DFT results

Crystal & Case & Functional & Result \\
\hline
La-substituted HfO$_{2}$ in the monoclinic P21/c structure (6.25% of cation sites, filled layer by layer in adjacent planes normal to the polar phase's c axis) with charge-balancing vacancies on 1.56% of the O sublattice & stress-free, Hf30La2O63 cell & r2SCAN+rVV10 & mean Born effective charge of La 4.31 e; mean Born effective charge of Hf 5.12 e; mean Born effective charge of O -2.57 e \\
monoclinic (P21/c) HfO2 with La on 9.38% of the cation sites and V on 9.38% of the cation sites & stress-free, one quasi-random Hf26La3V3O64 cell & r2SCAN+rVV10 & mean Born effective charge of La 4.30 e; mean Born effective charge of Hf 5.25 e; mean Born effective charge of V 5.50 e; mean Born effective charge of O -2.59 e \\